cubic rocksalt (B1) GaN with lithium and zirconium substituting 12.5% and 25% of the cations, respectively, relaxed lattice parameters and positions (zero stress), one Ga$_{30}$Zr$_{12}$Li$_{6}$N$_{48}$ SQS, no configurational averaging by LDA (remark: not checked against measurements) => lattice parameter a 4.366 angstrom
ZB GaN containing 8.33% beryllium and 8.33% tin (cation basis), relaxed lattice parameters and positions (zero stress), one Ga$_{40}$Be$_{4}$Sn$_{4}$N$_{48}$ SQS, no configurational averaging by r2SCAN+rVV10 (remark: not checked against measurements) => lattice parameter a 4.486 angstrom